{"formula": "nickel monosilicide", "case": "(001)-oriented slab, about 11 Å thick", "xc": "DFT-PBEsol", "vacuum work function [eV]": 4.54}